Crystal & Space group & Theory & Cell volume per atom [Å³/atom] \\
\hline
TiNiZnIn & F-43m, cubic & DFT (r2SCAN) & 15.0 \\